crystal, space group, functional, result
ScHfMnCo3 (01-12) surface, R3m, r²SCAN+rVV10, surface energy per unit area 2.48 J/m^2
Ni2GaSiS4, I-4, r²SCAN+rVV10, volume 16.8 A^3/atom